Calculated properties

formula & system & method & remark & mass-weighted displacement ΔQ between the charge states (-2/-3) [amu^½ Å] & largest displacement of an atom between the charge states (-2/-3) [Å] \\
\hline
monoclinic hafnium oxide & substitutional Re impurity at the Hf site, spin-polarized, total moment 1 μB at charge state -2 and 0 μB at charge state -3, not the lowest-energy structure but a metastable one at charge state -2 & DD-r2SCAN & one charge is never the lowest (negative U) & 2.40 & 0.13 \\